First-principles data

compound; space group; case; theory; remark; result
tetragonal (P42/nmc) ZrO2 co-doped with 12.5 at.% Lu and 12.5 at.% Nb (cation basis); -; stress-free, one quasi-random Zr24Lu4Nb4O64 cell; HSE06; not checked against measurements; "shortest axis of the pseudocubic unit cell 5.091 Å; intermediate-length cell edge in the pseudocubic setting 5.107 Å; longest edge of the pseudocubic cell 5.195 Å"
amorphous oxide with a metal composition of In:Ga:Zn = 3:1:2; -; O atom (bonded to 1 In and 2 Ga at 1.85 to 2.22 Å), defect-free, quenched sample 1; r2SCAN; "such values missed their lab check; a learned potential made the glass"; "¹⁷O NMR quadrupolar coupling parameter C_Q 6.12 MHz; EFG asymmetry parameter η 0.54"
CoSi; P213; Sb on Co's site; r2SCAN; "not checked against measurements; may not be converged with the cell's size"; "formation energy above that of the most favorable Sb site, at the Co-rich extreme where the formation energy of a native defect falls to zero 5.29 eV; formation energy above that of the most favorable Sb site, at the Si-rich extreme where the formation energy of a native defect falls to zero 1.93 eV; E_f − E_f,min for Sb sites at mid-range chemical potentials 3.61 eV"
gas-phase reaction AsMe2(SiH3) → AsMe2 + SiH3; -; -; r2SCAN-D4//PBE0-D3(BJ); -; bond dissociation enthalpy at 298 K 247.4 kJ/mol
reaction Al(CH3)3Cl* → Al(CH3)2Cl* + CH3* on Al-terminated γ-TiAl(110); -; -; RPBE//rev-vdW-DF2; -; activation barrier relative to the adsorbed reactant 0.47 eV
hydroxylated m-HfO2(001) (7.6 bridging OH/nm²) after adsorption of 7.6 HF/nm²; -; removal of one surface atom as H2O(g), 1.05 nm² cell; r2SCAN+rVV10; "not checked against measurements; a rebuilt layer, which a real surface needn't reach; an upper bound"; E_removal (easiest site found, any ligands from the surface) 1.07 eV
indium gallium oxide (amorphous, 1 In per 2 Ga); -; "Ga atom (bonded to 5 O; 2.93 Å from the defect) at interstitial H (charge -1; as a hydroxyl; nearest metals Ga at 2.3 Å, Ga at 2.5 Å, In at 2.7 Å, Ga at 2.9 Å and In at 3.1 Å)"; HSE06 on r2SCAN geometries; "such values missed their lab check; a learned potential made the glass; metals trap two of the electrons, and in HSE06 such forms are almost never as stable as charge +1"; NQCC C_Q for Ga-71 -33.8 MHz
P-4m2 Si3Ge with 7.5×10²⁰ Ga atoms/cm³ occupying 6.25% of the Ge positions; -; ordered alloy, periodic array of neutral dopants, at the undoped r2SCAN lattice, no spin-orbit coupling; r2SCAN; the same calculation in HSE06 missed its lab check; calculated bandgap shift upon doping, measured between the host-like band edges -0.037 eV
free-standing single layer of 2H-WS2 with one S atom removed; -; -; rev-vdW-DF2; not checked against measurements; "neutral formation energy referenced to α-S 2.95 eV; E_form of the neutral defect, W-rich 1.70 eV; E_form of the neutral defect, S-rich 2.95 eV"
first intermediate in the aqueous cleavage of the Si-Si bond of Si(SiH3)(SnH3)(OH)-SiH3 (a cluster model of SiGeSn) by F⁻; -; "3 further explicit waters, etchant at 1 mol/L, associative path; at this point: adduct"; ωB97M-V/SMD//B3LYP-D4; -; "WBI of the Si–Si bond to the leaving group 0.94; IAO net charge q(Si) of the central atom 0.85 e; intrinsic atomic orbital (IAO) charge of the departing silicon 0.32 e; WBI(Si–F, new bond) 0.39"
gas-phase dissociative electron attachment e⁻ + GaMe2(OiPr) → GaMe2 + OiPr⁻; -; -; PBE0-D3(BJ)//ωB97X-D3(BJ); not checked against measurements; thermodynamic threshold energy at 0 K 2.32 eV
hydrogenated amorphous silicon nitride (a-SiN:H, 20 at.% H, Si44N62H26 supercell); -; reaction Si-H + HBr → Si-Br + H2 of one molecule with one Si-H bond, at one 1.48 Å bond picked for a low transition state, with the attacked Si bonded to H at 1.48, N at 1.74, N at 1.75 and N at 1.78 Å, and the leaving H to 1 Si, with the molecule beside it, before it reacts; r2SCAN+rVV10; the glass is a bond-switching model; "internuclear distance r between the attacked silicon and the leaving hydrogen 1.47 Å; Si(attacked)–Br(molecule) distance 4.32 Å; distance between the Br of the molecule and the transferred H 1.48 Å; r(H···H) between the transferring and leaving atoms 2.78 Å"